rev-vdW-DF2//r²SCAN+rVV10 run on clean Ag(111) surface after uptake of 10.4 F atoms/nm², 0.86 nm² cell (remark: a rebuilt layer, which a real surface needn't reach; r2SCAN+rVV10 missed its lab check on level shifts) finished: vacuum level relative to the Fermi level = 6.42 eV, change in surface work function compared with the surface before modification = 1.68 eV